Simulation summary

- NiAs-type MgS (P63/mmc): r²SCAN average high-frequency dielectric constant 4.932, direction-averaged n(0) 2.221, birefringence (n_e − n_o) 0.004; vs observed: MgS (Fm-3m): refractive index = 2.271 (at 589 nm, 298 K); MgS (rock-salt, Fm-3m): electronic permittivity = 5.11